Pt(111) with subsurface interstitial Cl, 2.1 Cl atoms/nm², most stable site 2.15 to 4.3 Å deep by rev-vdW-DF2 (remark: a host atom moved far off its site) -> perpendicular height of chlorine measured from the outermost atoms of the clean surface -2.32 Å, minimum Cl–Pt interatomic distance 2.31 Å, Bader effective charge of Cl -0.19 e
substitutional Cl on one Si site 4.4 Å below the Si-terminated (112) surface of tetragonal MoSi2 by rev-vdW-DF2 -> perpendicular height of chlorine measured from the outermost atoms of the clean surface -4.21 Å, displacement Δr of Cl from its nominal lattice site 0.14 Å, minimum Cl–Mo interatomic distance 2.45 Å, minimum Cl–Si interatomic distance 2.71 Å, Bader effective charge of Cl -0.65 e, maximum relaxation distance of any host atom 0.32 Å
subsurface Cl_i in CuAl2(001) (θ phase, Al termination), 1.4 Cl atoms/nm², most stable site 2.15 to 4.3 Å deep by rev-vdW-DF2 (remark: metastable, as a structure with a displaced host atom lies lower) -> perpendicular height of chlorine measured from the outermost atoms of the clean surface -3.93 Å, minimum Cl–Al interatomic distance 2.33 Å, Bader effective charge of Cl -1.16 e
Cl in place of one Al atom 2.9 Å below the Al-terminated NiAl(100) surface by rev-vdW-DF2 (remark: run without spin, though it may be magnetic) -> perpendicular height of chlorine measured from the outermost atoms of the clean surface -3.24 Å, displacement Δr of Cl from its nominal lattice site 0.39 Å, minimum Cl–Ni interatomic distance 2.38 Å, minimum Cl–Al interatomic distance 2.59 Å, Bader effective charge of Cl -0.72 e, maximum relaxation distance of any host atom 0.42 Å
atomic chlorine incorporated interstitially just below the Si-terminated (111) facet of CoSi2, 2.0 Cl atoms/nm², most stable site 2.58 to 5.16 Å deep by rev-vdW-DF2 (remark: a whole plane shifted sideways, so it may depend on the slab's size) -> perpendicular height of chlorine measured from the outermost atoms of the clean surface -3.26 Å, minimum Cl–Co interatomic distance 2.04 Å, minimum Cl–Si interatomic distance 2.13 Å, Bader effective charge of Cl -0.94 e
Cl in place of one W atom 3.1 Å below the Si-terminated tetragonal WSi2(112) surface, Cl relaxes off the site by rev-vdW-DF2 -> perpendicular height of chlorine measured from the outermost atoms of the clean surface -2.70 Å, displacement Δr of Cl from its nominal lattice site 0.98 Å, minimum Cl–Si interatomic distance 2.34 Å, Bader effective charge of Cl -0.92 e, maximum relaxation distance of any host atom 0.74 Å
substitutional chlorine impurity on a host site 0.7 Å below the stepped (321) face of molybdenum, Cl relaxes off the site by rev-vdW-DF2 (remark: run without spin, though it may be magnetic; metastable, as the impurity lies lower away from the site) -> perpendicular height of chlorine measured from the outermost atoms of the clean surface 1.08 Å, displacement Δr of Cl from its nominal lattice site 2.06 Å, minimum Cl–Mo interatomic distance 2.49 Å, Bader effective charge of Cl -0.63 e, maximum relaxation distance of any host atom 0.11 Å
Cl in place of one Sc atom 4.9 Å below the Al/Sc-terminated Al3Sc(111) surface, Cl relaxes off the site by rev-vdW-DF2 -> perpendicular height of chlorine measured from the outermost atoms of the clean surface -4.13 Å, displacement Δr of Cl from its nominal lattice site 1.06 Å, minimum Cl–Al interatomic distance 2.39 Å, minimum Cl–Sc interatomic distance 2.91 Å, Bader effective charge of Cl -1.20 e, maximum relaxation distance of any host atom 0.35 Å